α-cristobalite SiO2(101) with 4.9 single silanols per nm², Al atom (in C4H10Al; bonded to 2 C, and to 2 O of the surface) of the adsorbed product of the step O-H* + AlEt3 → O-AlEt2* + C2H6, coverage 0.61 per nm² by PBEsol ΔSCF on r2SCAN+rVV10 geometries (remark: its lab check passed, but had no case like this; its calibration, in a metal, may not carry over; the product may have lower forms) -> Al 2p3/2 core ionization energy (relative to the vacuum level of the surface with no adsorbate, calibrated using one experimental peak) 78.53 eV